{"compound": "La₃Sn₄", "space_group": "Cmcm", "system": "r2SCAN structure, axes a < b < c", "method": "r²SCAN", "(ρ₀λ)_a, constant mean free path [×10⁻¹⁶ Ω m²]": 34.4, "product of bulk resistivity and electron mean free path for current along b, with constant mean free path [×10⁻¹⁶ Ω m²]": 61.1, "c-axis ρ₀λ figure of merit in the constant-mean-free-path approximation [×10⁻¹⁶ Ω m²]": 30.9, "ρ·λ (constant-MFP model, with ρ taken as 3/Tr σ) [×10⁻¹⁶ Ω m²]": 38.5}
{"compound": "fluorinated α-Al₂O₃ (0001) surface with an F coverage of 15.3 nm⁻²", "system": "ligand transfer F* + AlCl(CH3)2 → Cl* + AlF(CH3)2, which hands Cl to a top Al atom (originally bonded to 3 O and 3 F; already with 1 Cl in place of as many F), 1.37 nm² cell", "method": "ωB97M-V//r²SCAN+rVV10", "remark": "not checked against measurements; a surface atom is also pulled from its site; the product has a lower form", "energy change of reaction, separated reactants to products after desorption [eV]": 2.06, "desorption energy of the volatile product [eV]": 1.59}
{"compound": "MoCl4 adsorbed on Si-terminated Mo3Si(110)", "method": "r²SCAN+rVV10//rev-vdW-DF2", "remark": "the same calculation in rev-vdW-DF2 missed its lab check", "adsorption energy, with more negative values meaning stronger binding [eV]": -2.98, "reaction energy of formation from solid molybdenum, gaseous HCl and gaseous H₂ [eV]": -3.81}
{"compound": "gas-phase dissociative ionization e⁻ + InMe2(vinyl) → InMe2⁺ + C2H3 + 2 e⁻", "method": "CCSD(T)//ωB97X-D3(BJ)", "remark": "not checked against measurements", "thermochemical reaction threshold ΔE(0 K) [eV]": 8.96}
{"compound": "free-standing 2H-WTe₂ monolayer with O at the Te site", "method": "HSE06", "remark": "such sites, shapes and spins missed their lab check", "net spin magnetic moment (q = 0) [μ_B]": 0.0, "shortest O–W interatomic distance at charge 0 [Å]": 2.06, "Bader charge of O for the defect in charge state 0 [e]": -1.19, "net spin magnetic moment (q = -1) [μ_B]": 1, "shortest O–W interatomic distance at charge -1 [Å]": 2.05, "Bader charge of O for the defect in charge state -1 [e]": -1.18}
{"compound": "B-doped SiGe (F-43m, 6.25% of Ge sites substituted, 1.5×10²¹ cm⁻³)", "system": "ordered alloy, periodic array of neutral dopants, at the undoped r2SCAN lattice, no spin-orbit coupling", "method": "TASK on r²SCAN geometries", "remark": "not checked against measurements", "Fermi level penetration into the valence band (rigid bands of the pure host, same hole density) [eV]": 0.501, "g(EF) of the undoped host in the rigid-band model at equal hole concentration [per eV per cm³]": 5e+21}
{"compound": "a-SiO₂ with a surface OH coverage of 4.1 per nm²", "system": "reaction C4H11O3Si* + H* → Si(nBu)(OH)3 at a full inhibitor layer of butyltrihydroxysilane (bound by Si(nBu)(OH)3 + H* → SiC4H11O2* + H2O; 2.8 per nm²), 1.45 nm² cell", "method": "optB88-vdW//r²SCAN+rVV10", "remark": "r2SCAN+rVV10 missed its lab check on layers' densities and losses; a higher saddle may lie on the way; one patch of a glass that a learned potential made; the saddle covers only part of the step; the slab has a lower form", "kinetic barrier [eV]": 1.65}
{"compound": "ScOsB2", "space_group": "Pnma", "system": "r2SCAN structure, axes b < a < c", "method": "HSE06 + Boltzmann transport with a constant mean free path", "remark": "the same calculation in r2SCAN missed its lab check", "ordinary RH at 295 K (H ∥ a, low-field limit, negative if electron-like) [×10⁻¹⁰ m³/C]": -20.7, "ordinary RH at 295 K (H ∥ b, low-field limit, negative if electron-like) [×10⁻¹⁰ m³/C]": 11.5, "low-field ordinary RH (295 K, H ∥ c) [×10⁻¹⁰ m³/C]": 8.70, "direction-averaged ordinary low-field Hall coefficient RH at 295 K (negative for electrons) [×10⁻¹⁰ m³/C]": -0.170}
{"compound": "near-interface oxygen vacancy in a-La₂O₃/a-SiO₂", "system": "1.8 Å into the amorphous La2O3 from interface 1, total charge +2, reaction: H in the O vacancy + H on a nearby anion → the vacancy + H2", "method": "r²SCAN", "remark": "one path at one site in one model; only H's modes are counted; not checked against measurements", "zero-point vibrational energy (ZPVE) correction to the forward barrier height, with H [eV]": -0.066, "zero-point energy of the transition state minus that of the reactant state, with deuterium [eV]": -0.047, "zero-point vibrational energy correction to the reverse activation barrier, ordinary hydrogen (¹H) [eV]": -0.036, "zero-point vibrational energy correction to the reverse activation barrier, deuterium isotope [eV]": -0.026, "ZPE correction to ΔE_rxn with ordinary hydrogen (protium) [eV]": -0.030, "ZPE correction to the reaction energy (D) [eV]": -0.021}
{"compound": "amorphous indium gallium zinc oxide with an atomic ratio of In:Ga:Zn = 10:1:1", "system": "In atom (bonded to 5 O; 2.52 Å from the defect) at an O vacancy (charge 0; the missing O was bonded to 4 In; nearest metals In at 2.0 Å, In at 2.0 Å, In at 2.5 Å, In at 3.0 Å and Zn at 3.4 Å)", "method": "r²SCAN", "remark": "not checked against measurements; a learned potential made the glass; it may ionize in a larger cell; with the core hole its sign may differ", "initial-state ΔBE(In 1s) vs. the In mean in the defect-free film [eV]": 0.15, "initial-state contribution to the In 1s binding energy shift, referenced to the same atom with no defect present [eV]": 0.12}
{"compound": "4H-silicon carbide", "space_group": "P6₃mc", "system": "substitutional barium on the silicon site, on the 2a site with 4 C neighbours at a mean 1.88 Å", "method": "DD-RSH-CAM", "charge-state transition level (2+/+) referenced to the VBM [eV]": 0.70, "charge-state transition level (2+/+) under the CBM [eV]": 2.64, "charge-state transition level (+/0) referenced to the VBM [eV]": 1.25, "charge-state transition level (+/0) under the CBM [eV]": 2.09, "charge-state transition level (0/-) referenced to the VBM [eV]": 1.62, "charge-state transition level (0/-) under the CBM [eV]": 1.72}
{"compound": "free-standing (110) slab of polar orthorhombic (Pca21) HfO₂ with 6 cation layers", "system": "polar axis c, bare", "method": "HSE06 on r²SCAN+rVV10 geometries", "remark": "this method missed its lab check; the k-mesh can miss a band edge", "ionization energy (IE) from the bulk VBM to the mean vacuum level of the two faces [eV]": 6.93}